Simulation summary

Calculations on C11b TaNi2 with DFT-r2SCAN yield a Re(ε) at 633 nm of 22 and an absorptive part ε2 of the complex permittivity for 633 nm light of 21.
With DFT-r2SCAN, we obtain for Au1 Ir4 Y5 in P4/mmm, No. 123 a Re(ε) at 633 nm of -9.0 and an absorptive part ε2 of the complex permittivity for 633 nm light of 8.6.
With r2SCAN+rVV10, we obtain for Y2CoC in Immm a Re(ε) at 633 nm of -0.21 and an absorptive part ε2 of the complex permittivity for 633 nm light of 15.
Calculations on Al2 Ni3 Si1 in Cmmm, No. 65 with DFT-r2SCAN yield a Re(ε) at 633 nm of 0.44 and an absorptive part ε2 of the complex permittivity for 633 nm light of 16.
With DFT-r2SCAN, we obtain for Sr6BiO8 in Fm-3m a Re(ε) at 633 nm of 4.0 and an absorptive part ε2 of the complex permittivity for 633 nm light of 0.03.
Calculations on C2 In1 S1 Sc4 in P-6m2, No. 187 with DFT-r2SCAN yield a Re(ε) at 633 nm of 6.1 and an absorptive part ε2 of the complex permittivity for 633 nm light of 11.
Calculations on Ba1 P2 Pd1 in Amm2, No. 38 with r2SCAN+rVV10 yield a Re(ε) at 633 nm of 8.4 and an absorptive part ε2 of the complex permittivity for 633 nm light of 7.1.
Calculations on ordered Hf2BiAs0.5P0.5 in P-3m1, No. 164 with DFT-r2SCAN yield a Re(ε) at 633 nm of 5.4 and an absorptive part ε2 of the complex permittivity for 633 nm light of 15.
Calculations on Ni1 Sb7 Zr3 in Pnma, No. 62 with DFT-r2SCAN yield a Re(ε) at 633 nm of 8.0 and an absorptive part ε2 of the complex permittivity for 633 nm light of 27.
Calculations on Al2 Pd9 Pt1 in P4/mmm, No. 123 with DFT-r2SCAN yield a Re(ε) at 633 nm of -12 and an absorptive part ε2 of the complex permittivity for 633 nm light of 19.
Calculations on Sc5Mg4 in P63/mcm with DFT-r2SCAN yield a Re(ε) at 633 nm of -2.7 and an absorptive part ε2 of the complex permittivity for 633 nm light of 16.
Calculations on Ba2 Ir1 N1 Pt1 in P4/mmm, No. 123 with r2SCAN+rVV10 yield a Re(ε) at 633 nm of 3.1 and an absorptive part ε2 of the complex permittivity for 633 nm light of 13.